Simulation summary

Q: What does PBEsol give for Cd knocked out of AlP at +1% strain?
A: The EFP is 4.74 eV.

Task: estimate the PBEsol result for the In PKA in InAs (ε = +2.5%).
Answer: EFP 3.54 eV

Task: estimate the PBEsol result for the Zn PKA in GaN (ε = −1%).
Answer: EFP 8.24 eV and volume change due to lattice relaxation around the pair 11.9 Å3